Calculated properties

RPBE ΔSCF on r2SCAN+rVV10 geometries gives an O atom (bonded to Ru, and to Ni of the surface) of intact adsorbed RuO4 on bare NiSi (010) substrate (Pnma axes, b < a, c) (coverage 0.89 per nm²) (remark: its lab check passed, but had no case like this; the thin slab distorts; the surface is metastable, as it has a lower form; partly dissociated, with a bond stretched by over 18%; at best metastable, as a reacted form is lower) a core-level O 1s binding energy (from the Fermi level, calibrated to one measured line) of 529.24 eV.

PBEsol ΔSCF on r2SCAN geometries gives an O atom (bonded to 3 Hf at 2.01 to 2.36 Å; 2.8 Å from the defect's centre; 4.3 Å into the amorphous HfO2 from the electrode's outer plane) at C on O's site (2.1 Å into the amorphous HfO2 from the electrode's outer plane) in a stack of HfO₂/SiO₂ (both amorphous) between (001)-oriented TiN electrodes with O added at an areal density of 1.7 nm⁻² (remark: atoms' shifts narrowly missed their lab check; one small model of the interface; includes a wider rearrangement of the stack; the oxide's binding energies are probably too high) a core-level O 1s binding energy (from the Fermi level, calibrated to one measured line) of 531.06 eV.